Task: estimate the CHGNet 0.3.0 (machine-learned potential) result for orthorhombic Hg$_2$ZnTe$_3$ [Imm2, #44] (+3% strain along [010], no Poisson relaxation).
Answer: E(ε) − E(0) 2.684 meV per atom and stress along the uniaxial loading direction (positive for tension) 0.720 GPa

Q: What does PBE+D3(BJ) give for hexagonal TiMoS$_4$ [P$\bar{6}$m2, #187]?
A: The volume per atom is 17.7 Å³/atom.

Task: estimate the RPBE result for tetragonal YPt$_2$Ga$_2$ [I4/mmm, #139] (-4.5% isotropic strain within the (110) plane).
Answer: N(E) within ~0.2 eV of E$_F$ 0.492 states/eV per atom

Q: What does DFT (PBE) give for hexagonal TaVN$_2$ [P$\bar{6}$, #174] (6 GPa)?
A: The volume per atom is 10.3 Å³/atom.

Task: estimate the DFT (PBEsol) result for trigonal Al$_2$ScN$_3$ [P3m1, #156] (ε_[1$\bar{1}$00] = +4.5%, uniaxial).
Answer: mean transverse normal strain -1.453 %

Task: estimate the DFT (PBEsol) result for trigonal BiGa$_2$N$_3$ [P3m1, #156] (remark: doubtful: it includes the strain energy of another functional's geometry).
Answer: ΔE$_f$ -0.01 eV/atom

Q: What does DFT (PBEsol) give for NiZnSn2 [P-3m1] (-3% biaxial strain in the (0001) plane, other dimensions held) (remark: doubtful)?
A: The E(ε) − E(0) is 24.89 meV per atom.

Task: estimate the DFT (PBE) result for hexagonal Li$_3$As [P6$_3$/mmc, #194] (lattice fixed to that of Li$_3$Sb) (remark: doubtful).
Answer: average electronic part of the relative permittivity 8.141 and mean long-wavelength refractive index 2.853

Task: estimate the DFT (PBEsol) result for HfZr3O8 [I-42m].
Answer: computed band gap 4.13 eV

Task: estimate the MACE-MPA-0 (machine-learned potential) result for FeNiCdZn [Pmm2].
Answer: Voigt–Reuss–Hill shear modulus 33.97 GPa, isotropic Young's modulus in the Voigt–Reuss–Hill (VRH) scheme 91.91 GPa, Poisson's ratio from the Hill-averaged bulk and shear moduli 0.353, aggregate compressional wave velocity V$_P$ 4.225 km/s, speed of sound (shear waves, polycrystal) 2.016 km/s and Debye temperature from elastic wave velocities 276.7 K

Q: What does DFT (PBE) give for tetragonal BaYAu$_2$O$_5$ [P4/mmm, #123]?
A: The volume per atom is 15.9 Å³/atom.

Q: What does DFT (PBEsol) give for CuTlSe2 [I-42d] (+1.5% biaxial strain in the (001) plane, other dimensions held)?
A: The mean distance to the closest neighbouring atom is 2.493 Å, the minimum first-shell coordination distance d$_{min}$ of Tl is 2.729 Å and the longest Tl–neighbour distance in the first coordination sphere is 2.729 Å.

Q: What does SevenNet-0 (machine-learned potential) give for rhombohedral Al$_2$AsSb [R3m, #160] (+0.8% isotropic strain within the (10$\bar{1}$0) plane)?
A: The lowest q = 0 optical phonon frequency ν$_{opt}$ (minus sign if imaginary) is 66.69 1/cm.

Q: What does MACE-MPA-0 (machine-learned potential) give for HfNbO4 [No. 7]?
A: The bulk modulus B is 200 GPa.

Q: What does DFT (r2SCAN) give for orthorhombic TiPdSi$_2$ [Pmc2$_1$, #26] (+0.5% isotropic strain within the (100) plane)?
A: The N(E) within ~0.2 eV of E$_F$ is 0.372 states/eV per atom.

Task: estimate the DFT (r2SCAN) result for orthorhombic HfTi$_3$C$_2$N$_2$ [Pmm2, #25] (ε_[010] = -1.5%, uniaxial).
Answer: N(E) within ~0.2 eV of E$_F$ 0.252 states/eV per atom

Q: What does vdW-DF-C09 give for rhombohedral Ti$_5$C$_2$N$_3$ [R$\bar{3}$m, #166] (lattice fixed to that of Zr$_5$C$_2$N$_3$)?
A: The N(E) within ~0.2 eV of E$_F$ is 0.450 states/eV per atom.

Q: What does PW91 give for rhombohedral InGaNAs [R3m, #160] (ε_[0001] = +2%, uniaxial)?
A: The N(E) within ~0.2 eV of E$_F$ is 0.122 states/eV per atom.

Q: What does DFT-LDA give for TiSiC2 [P3m1] (remark: doubtful: it includes the strain energy of another functional's geometry)?
A: The ΔE$_f$ is -0.11 eV/atom.

Q: What does SCAN give for orthorhombic CoPt$_2$Cu [Pmmm, #47]?
A: The computed band gap is 0.00 eV.

Q: What does DFT (PBEsol) give for orthorhombic Mg$_2$CdZn$_2$Se$_5$ [Imm2, #44]?
A: The total (electronic + ionic) dielectric constant is 9.2.

Q: What does DFT (PBE) give for tetragonal Pb$_2$PdHgO$_4$ [P4/mmm, #123]?
A: The computed band gap is 0.00 eV.

Q: What does RPBE give for LaAu3GeAl [P2/m]?
A: The ΔE$_f$ is -0.54 eV/atom.

Task: estimate the PBEsol+D3(BJ) result for CsPbCl2Br [P4/mmm] (+2.4% biaxial strain in the (100) plane).
Answer: volume per atom 37.5 Å³/atom

Q: What does PBE+D3 give for half-Heusler MgCuSb [F$\bar{4}$3m, #216]?
A: The N(E) within ~0.2 eV of E$_F$ is 0.140 states/eV per atom.

Task: estimate the PBE+D3(BJ) result for trigonal TiSn$_3$S$_5$Se$_3$ [P3m1, #156].
Answer: volume per atom 22.6 Å³/atom

Task: estimate the DFT (PBE) result for tetragonal RhCuAl$_4$ [P4/mmm, #123].
Answer: N(E) within ~0.2 eV of E$_F$ 0.481 states/eV per atom

In experiments on Ga2Se3 (α, sphalerite, F-43m) at ambient pressure, the smallest direct gap is 2.1 eV.
Q: What does PBE+D3 give for hexagonal Ga$_2$Se$_3$ [P6$_1$22, #178] (3 GPa)?
A: The computed minimum direct band gap is 1.266 eV.

Task: estimate the SCAN result for tetragonal Sn$_2$STe [P4/mmm, #123] (lattice fixed to that of Pb$_2$STe).
Answer: computed band gap 0.00 eV

Q: What does GLLB-SC give for trigonal Al$_3$PAs$_2$ [P3m1, #156]?
A: The directional harmonic mean hole mass ⟨1/m$_h$*⟩⁻¹ is 0.316 m_e.

Task: estimate the PET-OMAD-S (machine-learned potential) result for tetragonal Cu$_2$TlInSe$_4$ [I$\bar{4}$, #82].
Answer: volume per atom 24.6 Å³/atom

Q: What does GFN1-xTB (tight binding) give for Si5Ge3 [P-43m]?
A: The lowest q = 0 optical phonon frequency ν$_{opt}$ (minus sign if imaginary) is 80.18 1/cm.